First-principles data

Calculations on a (001)-oriented film of MgLa<sub>3</sub>Al (~11 Å thick ({110} of the parent tetragonal lattice), outermost La replaced by Lu) with WC yield a density of states N(E) averaged over approximately E<sub>F</sub> ± 0.2 eV of 1.062 states/eV per atom. Calculations on VMnRuCo (F-43m, cubic) with DFT (LDA) yield a density of states N(E) averaged over approximately E<sub>F</sub> ± 0.2 eV of 0.697 states/eV per atom, a mean carrier speed at the Fermi energy of 2.535 10⁵ m/s, a spin polarization near E<sub>F</sub> of 40.35 % and a largest atomic spin magnetic moment of 3.151 Bohr magnetons. With BEEF-vdW, we obtain for Ba<sub>5</sub>Sr<sub>4</sub>Mg (P4/mmm, tetragonal) a density of states N(E) averaged over approximately E<sub>F</sub> ± 0.2 eV of 1.475 states/eV per atom. With DFT-PBEsol, we obtain for the (100) Cu<sub>3</sub>In surface (I4/mmm, tetragonal) (film thickness 7.6 Å) (remark: doubtful) a density of states N(E) averaged over approximately E<sub>F</sub> ± 0.2 eV of 0.345 states/eV per atom. Calculations on the (010) surface of BaCaFeN2 (C2/m) (9.9 Å film) with DFT-r2SCAN (remark: not the ground state) yield a density of states N(E) averaged over approximately E<sub>F</sub> ± 0.2 eV of 0.144 states/eV per atom, a spin polarization near E<sub>F</sub> of 86.97 % and a largest atomic spin magnetic moment of 2.266 Bohr magnetons. Calculations on the (100) Mg<sub>2</sub>Pd<sub>3</sub>Zn<sub>4</sub> surface (C2/m, monoclinic) (film thickness 8.3 Å) with EV93 yield a density of states N(E) averaged over approximately E<sub>F</sub> ± 0.2 eV of 0.336 states/eV per atom. Calculations on the (11-20) ZrFeSb surface (P6<sub>3</sub>mc, hexagonal) (film thickness 4.3 Å) with DFT-PBEsol yield a density of states N(E) averaged over approximately E<sub>F</sub> ± 0.2 eV of 1.198 states/eV per atom, a spin polarization near E<sub>F</sub> of -54.71 % and a largest atomic spin magnetic moment of 2.041 Bohr magnetons. Calculations on the (111) surface of TiRh3 (Pm-3m) (11.0 Å film) with optB88-vdW yield a density of states N(E) averaged over approximately E<sub>F</sub> ± 0.2 eV of 1.023 states/eV per atom. Calculations on the (101) Mg<sub>2</sub>Pt surface (I4/mcm, tetragonal) (film thickness 18.9 Å) with DFT-PBEsol (remark: doubtful) yield a density of states N(E) averaged over approximately E<sub>F</sub> ± 0.2 eV of 0.336 states/eV per atom. With DFT-r2SCAN, we obtain for Ti<sub>4</sub>C<sub>3</sub>O (R-3m, rhombohedral) a density of states N(E) averaged over approximately E<sub>F</sub> ± 0.2 eV of 0.387 states/eV per atom. Calculations on Y<sub>6</sub>In<sub>2</sub>N (Fm-3m, cubic) with WC yield a density of states N(E) averaged over approximately E<sub>F</sub> ± 0.2 eV of 0.760 states/eV per atom. With HISS, we obtain for Hf<sub>3</sub>Zn<sub>2</sub> (P4/mmm, tetragonal) a density of states N(E) averaged over approximately E<sub>F</sub> ± 0.2 eV of 0.406 states/eV per atom. Calculations on NbRhNi<sub>2</sub> (Pmmn, orthorhombic) with DFT-PBEsol yield a density of states N(E) averaged over approximately E<sub>F</sub> ± 0.2 eV of 0.473 states/eV per atom, a modulus of rigidity (Hill average) of 99.85 GPa, a Hill-averaged Young's modulus of 264.1 GPa, a ν (Hill average) of 0.323, a longitudinal acoustic velocity (polycrystalline average) of 6.108 km s⁻¹ and a S-wave velocity of the polycrystalline material of 3.125 km s⁻¹. With DFT-r2SCAN, we obtain for the (100) LaPt<sub>2</sub>Ge surface (Cmcm, orthorhombic) (film thickness 10.2 Å) a density of states N(E) averaged over approximately E<sub>F</sub> ± 0.2 eV of 0.523 states/eV per atom. Calculations on the (010) Cs<sub>2</sub>PdAuO<sub>4</sub> surface (Amm2, orthorhombic) (film thickness 10.4 Å) with DFT-r2SCAN yield a density of states N(E) averaged over approximately E<sub>F</sub> ± 0.2 eV of 0.728 states/eV per atom. Calculations on Cr4AuGeC2 (P-6m2) with vdW-DF2 yield a density of states N(E) averaged over approximately E<sub>F</sub> ± 0.2 eV of 0.948 states/eV per atom.